Simulation summary

a Si vacancy near the interface of SiO2 on the polar faces of 4H-SiC (model 4) (3.8 Å into the 4H-SiC from interface 2, the C face, (000-1), of 4H-SiC against SiO2, at a site bonded to 4 C) was studied in HSE06 (remark: one site in one model; the defect moves or rebonds away from this site; this method missed its lab check), where its C-13 Fermi contact hyperfine constant A_iso of the most spin-polarized atom, charge state 0 equals 62.5 MHz.